First-principles data

RuAu [P4/nmm], on the lattice of NiAu
functional: DFT (LDA)
computed Eg: 0.00 eV

tetragonal germanium dioxide
functional: DFT-r2SCAN
computed Eg: 2.40 eV
observed: band gap = 4.6 eV (rutile)

ZrSe2Br2 [C2/m]
functional: GW (G0W0@PBEsol)
computed Eg: 2.32 eV

ordered AlAs0.2Sb0.8 [I-4m2]
functional: TASK
computed Eg: 1.90 eV